Computed values

LaP$_2$O$_2$N$_3$ (space group #14) was studied in r²SCAN, where its volume equals 12.5 Å³/atom.
Within r²SCAN, Mg$_7$Ge$_9$O$_{24}$ (space group #3) is found to have a shear modulus of 60 GPa and a Young's modulus of 152 GPa.
Within r²SCANh, TlSr$_2$Nb$_3$O$_{10}$ (space group #123) is found to have a calculated least direct gap of 3.14 eV, a calculated band gap with spin-orbit coupling of 2.73 eV, a density of 5.84 g/cm³ and an energy above competing phases of 10 meV/atom.
Ba$_4$P$_2$S (space group #122) was studied in HSE06, where its calculated least direct gap equals 1.91 eV.
BiCr8TiSn7As7O48 (space group C2) was studied in r²SCAN+U, where its shear modulus equals 116 GPa and its Young's modulus equals 296 GPa.
Within HSE06, Ba$_2$HfO$_4$ (space group #139) is found to have a calculated least direct gap of 5.05 eV and a calculated band gap with spin-orbit coupling of 4.85 eV.
Within HSEsol, SrLaGaZrO$_6$ (space group #4) is found to have a formation energy of -3.19 eV/atom.
Sr3LaMnCrO8 (space group Amm2) was studied in r²SCAN+U, where its formation energy equals -2.97 eV/atom.
Within r²SCAN+rVV10, TiZnAl$_5$As$_7$ (space group #1) is found to have a bulk modulus of 75 GPa.
Within r²SCAN, the (001) Tl$_4$Hf$_3$O$_{12}$ surface (space group #2) is found to have a surface energy of 0.90 J/m2.
Hf$_9$GeTe$_{17}$ (space group #156) was studied in r²SCAN, where its density equals 7.49 g/cm³, its energy above competing phases equals 79 meV/atom, its cohesive energy equals 4.58 eV/atom and its states at Fermi level equals 0.27 per eV per atom.
TlRhO$_2$(OH)$_2$ (space group #7) was studied in the RPA on parting layers (on PBEsol's orbitals, with r²SCAN+rVV10's spacing and relaxation), where its exfoliation energy by the RPA equals 62.1 meV/Å².
BaSc$_4$Os$_2$Sn (space group #99) was studied in r²SCAN+rVV10, where its formation energy equals -0.46 eV/atom.
Within r²SCAN, Bi3NiGe2Sb3O18 (space group P321) is found to have a volume of 12.6 Å³/atom.
NaIn$_2$Ga (space group #62) was studied in r²SCAN+rVV10, where its shear modulus equals 11 GPa and its Young's modulus equals 31 GPa.
the (001) Al$_2$TaVN$_4$ surface (space group #59) was studied in r²SCAN, where its work function equals 2.91 eV.
Zr$_8$In (space group #139) was studied in r²SCAN, where its volume equals 23.0 Å³/atom.
The (111) surface of RuIr2Ge7 (space group I4/mmm) (slab: large) was studied in the study of adsorption in BEEF-vdW (on RPBE's structures), where its spread of the adsorption energy of CO over BEEF-vdW's ensemble equals 0.13 eV.
Zn$_4$S$_3$Cl$_2$ (space group #36) was studied in r²SCAN+rVV10, where its magnetic moment equals 0.00 μB/atom.
Within HSE06, HgZn11Ga2Al2S16Cl4 (space group P-4) is found to have a calculated band gap of 2.88 eV.
Within r²SCAN, V$_3$Re$_4$N$_5$ (space group #187) is found to have a bulk modulus of 381 GPa.
Within r²SCAN, TiInB (space group P-6m2) is found to have a bulk modulus of 127 GPa.
Within r²SCAN, Mo$_3$Zn$_2$N (space group #213) is found to have a formation energy of -0.20 eV/atom.
Within r²SCAN, NaHf5S8 (space group P2/m) is found to have a bulk modulus of 56 GPa.